First-principles data

Task: estimate the PET-OMAD-S (machine-learned potential) result for Ga4AlN2As3 (R3m) (remark: without LO-TO splitting).
Answer: ω$_{max}$(Γ) 605 cm⁻¹

Q: What does PBEsol give for V$_{3}$W$_{3}$Mo$_{2}$ (#71) (remark: without LO-TO splitting)?
A: The ω$_{max}$(Γ) is 302 cm⁻¹.